{"compound": "ordered PbS0.25Se0.75", "space_group": "Imm2", "system": "neutral Pb-on-Se antisite (site 2 of 2), supercell of 32 atoms", "method": "DFT (PBEsol)", "avg. 1NN radial relaxation around the defect (+ outward, − inward) [Å]": 0.069, "largest displacement of a host atom [Å]": 0.117}